Simulation summary

Task: estimate the B2GP-PLYP-D3(BJ)//ωB97X-D3(BJ) result for the gas-phase dissociative ionization e⁻ + ScCl3(SMe2) → ScCl3⁺ + Me2S + 2 e⁻ (remark: not checked against measurements).
Answer: thermochemical threshold at 0 K 12.42 eV

Task: estimate the CCSD(T)//ωB97X-D3(BJ) result for the gas-phase dissociative electron attachment e⁻ + Ir(EtCp) → Ir + EtCp⁻ (remark: not checked against measurements; some of this molecule's thresholds have a large triples correction; includes a large, rough spin-orbit shift).
Answer: thermochemical threshold at 0 K 1.37 eV

Q: What does B2GP-PLYP-D3(BJ)//ωB97X-D3(BJ) give for the gas-phase dissociative ionization e⁻ + GeCl2(NMe2) → GeCl2 + NMe2⁺ + 2 e⁻ (remark: not checked against measurements; a ground state's spin is unsure; the ion is taken intact, though it has a lower isomer)?
A: The thermochemical threshold at 0 K is 10.12 eV.

Task: estimate the ωB97M-V//ωB97X-D3(BJ) result for the gas-phase ion-pair formation e⁻ + PO(OH)2 → PO(OH)⁺ + OH⁻ + e⁻ (remark: not checked against measurements).
Answer: thermochemical threshold at 0 K 11.52 eV

Task: estimate the B2GP-PLYP-D3(BJ)//ωB97X-D3(BJ) result for the gas-phase dissociative ionization e⁻ + Et2O → CH3CHOCH2CH3⁺ + H + 2 e⁻ (parent molecule: diethyl ether) (remark: this method's mean absolute error is over its lab check's limit).
Answer: thermochemical threshold at 0 K 10.00 eV

Q: What does ωB97M-V//ωB97X-D3(BJ) give for the gas-phase dissociative electron attachment e⁻ + IrCp(chd) → Ir(chd) + Cp⁻ (chd: 1,3-cyclohexadiene) (remark: not checked against measurements)?
A: The thermochemical threshold at 0 K is 3.79 eV.

Task: estimate the B2GP-PLYP-D3(BJ)//ωB97X-D3(BJ) result for the gas-phase dissociative electron attachment e⁻ + ZnMe(OH) → ZnMe⁻ + OH (remark: not checked against measurements).
Answer: thermochemical threshold at 0 K 3.59 eV

Task: estimate the B2GP-PLYP-D3(BJ)//ωB97X-D3(BJ) result for the gas-phase dissociative ionization e⁻ + TeMe(SiH3) → TeMe⁺ + SiH3 + 2 e⁻ (remark: not checked against measurements).
Answer: thermochemical threshold at 0 K 10.89 eV

Q: What does PBE0-D3(BJ)//ωB97X-D3(BJ) give for the gas-phase dissociative ionization e⁻ + TeO2F → TeO2 + F⁺ + 2 e⁻ (remark: not checked against measurements)?
A: The thermochemical threshold at 0 K is 19.99 eV.

Q: What does r2SCAN-D4//ωB97X-D3(BJ) give for the gas-phase dissociative electron attachment e⁻ + Fe(CO)4(NCMe) → Fe(CO)4⁻ + MeCN (NCMe: acetonitrile) (remark: not checked against measurements; the double hybrid and the other functionals disagree)?
A: The thermochemical threshold at 0 K is -1.42 eV.

Task: estimate the B2GP-PLYP-D3(BJ)//ωB97X-D3(BJ) result for dissociative electron ionisation of isolated RuO(OH)₂ (products: RuO(OH), OH⁺, 2 e⁻) (remark: not checked against measurements; a ground state's spin is unsure).
Answer: thermochemical threshold at 0 K 16.30 eV

Q: What does B2GP-PLYP-D3(BJ)//ωB97X-D3(BJ) give for Sn(OH)₂⁺ formation from gas-phase SnO(OH)₂ (e⁻ + SnO(OH)₂ → Sn(OH)₂⁺ + O + 2e⁻) (remark: not checked against measurements)?
A: The thermochemical threshold at 0 K is 11.87 eV.

Task: estimate the PBE0-D3(BJ)//ωB97X-D3(BJ) result for the gas-phase dissociative ionization e⁻ + HfEt(NMe2)2 → Hf(NMe2)2⁺ + C2H5 + 2 e⁻ (remark: not checked against measurements).
Answer: thermochemical threshold at 0 K 8.40 eV

Task: estimate the r2SCAN-D4//ωB97X-D3(BJ) result for the gas-phase dissociative electron attachment e⁻ + RhCp(CO)(NMe3) → Rh(CO)(NMe3) + Cp⁻ (remark: not checked against measurements).
Answer: thermochemical threshold at 0 K 1.32 eV

Task: estimate the r2SCAN-D4//ωB97X-D3(BJ) result for O⁺ fragment ion production via e⁻ + MoOBr₂ → MoBr₂ + O⁺ + 2e⁻ in the gas phase (remark: not checked against measurements).
Answer: thermochemical threshold at 0 K 20.44 eV

Q: What does r2SCAN-D4//ωB97X-D3(BJ) give for the gas-phase ion-pair formation e⁻ + Sn(dmamp) → Sn⁻ + dmamp⁺ (rearranged) + e⁻ (dmamp: 1-dimethylamino-2-methyl-2-propoxo) (remark: not checked against measurements)?
A: The thermochemical threshold at 0 K is 7.18 eV.

Q: What does CCSD(T)//ωB97X-D3(BJ) give for the ionizing electron–MoBr(CO)₃ collision in the gas phase that yields the MoBr(CO)₂ cation, a neutral CO fragment and 2 free electrons (remark: not checked against measurements; a ground state's spin is unsure)?
A: The thermochemical threshold at 0 K is 9.70 eV.

Q: What does PBE0-D3(BJ)//ωB97X-D3(BJ) give for ion-pair dissociation of gaseous CrBr into Cr⁺ and Br⁻ by electron impact (remark: not checked against measurements)?
A: The thermochemical threshold at 0 K is 7.02 eV.

Task: estimate the PBE0-D3(BJ)//ωB97X-D3(BJ) result for electron attachment to an isolated AlH(NCO) molecule with dissociation into neutral AlH and the NCO⁻ anion (remark: not checked against measurements).
Answer: thermochemical threshold at 0 K 0.50 eV

Task: estimate the ωB97M-V//ωB97X-D3(BJ) result for the gas-phase dissociative ionization e⁻ + VOBr → VBr⁺ + O + 2 e⁻ (remark: not checked against measurements; unsure, as CCSD(T) disagrees).
Answer: thermochemical threshold at 0 K 13.67 eV

Task: estimate the B2GP-PLYP-D3(BJ)//ωB97X-D3(BJ) result for the gas-phase dissociative electron attachment e⁻ + W(O)Me2 → W(O)Me + CH3⁻ (remark: not checked against measurements; a ground state's spin is unsure).
Answer: thermochemical threshold at 0 K 3.33 eV

Q: What does r2SCAN-D4//ωB97X-D3(BJ) give for the gas-phase dissociative ionization e⁻ + SiBr(OMe) → Si(OMe) + Br⁺ + 2 e⁻ (remark: not checked against measurements)?
A: The thermochemical threshold at 0 K is 15.79 eV.

Q: What does ωB97M-V//ωB97X-D3(BJ) give for Cl⁻ formation from gaseous GeCl₃(OSiH₃) by electron-induced ion-pair dissociation, leaving GeCl₂(OSiH₃)⁺ (remark: not checked against measurements)?
A: The thermochemical threshold at 0 K is 8.38 eV.

Q: What does CCSD(T)//ωB97X-D3(BJ) give for LaCl₂⁺ formation from gas-phase LaCl₃ (e⁻ + LaCl₃ → LaCl₂⁺ + Cl + 2e⁻) (remark: not checked against measurements)?
A: The thermochemical threshold at 0 K is 11.21 eV.